According to MS-B86bl, BaP₂O₄H₄ [Ccce, #68] (+0.5% [001] uniaxial strain) has a me* of 0.73 m_e.